Ga2Mn in No. 123, point defect Mo_Mn, 12.5% Mo-doped by r²SCAN → lattice constant a 4.351 Å, lattice constant c 2.651 Å, mean distance from the doped site to its 10 nearest neighbours 2.612 Å, change in volume per atom 2.637 %
Mo2Co3Rh3 in Pm by PBEsol → net magnetic moment 0.2 μB/atom